DFT results

crystal & space group & functional & ω$_{p}$ [eV] & rms Fermi velocity ⟨v_F²⟩^(1/2) [×10⁵ m/s] & λ × ρ$_{0}$ [×10⁻¹⁶ Ω m²] & lowest plasma frequency ω$_{p}$ [eV] & maximum plasma frequency [eV] & resistivity × MFP along the best axis [×10⁻¹⁶ Ω m²] \\
\hline
BaPt2Zn & R-3m & r²SCAN & 5.21 & 7.04 & 13.9 & 2.51 & 6.13 & 10.4 \\